Computed values

Compound, Space group, Theory, Result
BH₉N₃P, "P2₁/c, no. 14", r2SCAN+rVV10, elastic stiffness C46 -0.3 GPa
C₂TaY₂, "C2/c, no. 15", r2SCAN, elastic stiffness C11 288 GPa; elastic stiffness C12 58.9 GPa; elastic stiffness C13 69.4 GPa; elastic stiffness C22 194 GPa; elastic stiffness C23 57.2 GPa; elastic stiffness C33 284 GPa
In₃Mg₈, "C2/m, no. 12", r2SCAN, elastic stiffness C11 70.7 GPa; elastic stiffness C12 30.1 GPa; elastic stiffness C13 30.8 GPa; elastic stiffness C22 78.1 GPa; elastic stiffness C23 28.6 GPa; elastic stiffness C33 73.1 GPa
CuIrLa, "Imma, no. 74", r2SCAN, elastic stiffness C11 191 GPa; elastic stiffness C12 100 GPa; elastic stiffness C13 129 GPa; elastic stiffness C22 213 GPa; elastic stiffness C23 76.0 GPa; elastic stiffness C33 169 GPa
LaP₂RhRu, "I4̄m2, no. 119", r2SCAN, elastic stiffness C11 280 GPa; elastic stiffness C12 114 GPa; elastic stiffness C13 79.7 GPa; elastic stiffness C33 144 GPa; elastic stiffness C44 25.7 GPa; elastic stiffness C66 134 GPa
Ag₂F₈Rh, "C2/m, no. 12", r2SCAN, elastic stiffness C11 97.9 GPa; elastic stiffness C12 4.3 GPa; elastic stiffness C13 27.1 GPa; elastic stiffness C22 86.8 GPa; elastic stiffness C23 40.0 GPa; elastic stiffness C33 81.1 GPa
HfCu2Zn5, Immm, r2SCAN, elastic stiffness C44 84.4 GPa; elastic stiffness C55 66.7 GPa; elastic stiffness C66 78.6 GPa
Ga₄La₂RhZn₃, "P4̄m2, no. 115", r2SCAN, elastic stiffness C11 137 GPa; elastic stiffness C12 48.8 GPa; elastic stiffness C13 73.5 GPa; elastic stiffness C33 126 GPa; elastic stiffness C44 42.6 GPa; elastic stiffness C66 37.7 GPa
Al₃La₂, "Cmce, no. 64", r2SCAN, elastic stiffness C11 83.1 GPa; elastic stiffness C12 43.4 GPa; elastic stiffness C13 34.8 GPa; elastic stiffness C22 97.8 GPa; elastic stiffness C23 43.0 GPa; elastic stiffness C33 105 GPa
C₁₃H₅Cl₄N₂S, "P1̄, no. 2", r2SCAN+rVV10, elastic stiffness C24 1.4 GPa; elastic stiffness C25 -0.7 GPa; elastic stiffness C26 -0.3 GPa; elastic stiffness C34 -1.3 GPa; elastic stiffness C35 0.2 GPa; elastic stiffness C36 -0.1 GPa
Mn₅NaS₈, "P1, no. 1", r2SCAN, elastic stiffness C11 77.6 GPa; elastic stiffness C12 13.6 GPa; elastic stiffness C13 24.7 GPa; elastic stiffness C22 56.6 GPa; elastic stiffness C23 31.0 GPa; elastic stiffness C33 88.0 GPa
Ni₂Si₄Zr₃, "C2/m, no. 12", r2SCAN, elastic stiffness C11 256 GPa; elastic stiffness C12 122 GPa; elastic stiffness C13 103 GPa; elastic stiffness C22 302 GPa; elastic stiffness C23 108 GPa; elastic stiffness C33 279 GPa